Formula	Functional	Remark	Result
monolayer MoS2 on Ti(11-20)	r2SCAN+rVV10 with HSE06 band edges	the sheet didn't stay whole; this method failed a lab check: a barrier's change between two contacts, against spectra	n-SBH 1.151 eV; p-SBH 0.926 eV
1L-HfNBr/1L-MoSi2N4	r2SCAN+rVV10	-	interfacial binding energy (E_b) 17.51 meV Å⁻²; interlayer distance 3.40 Å; interface dipole potential step 0.031 eV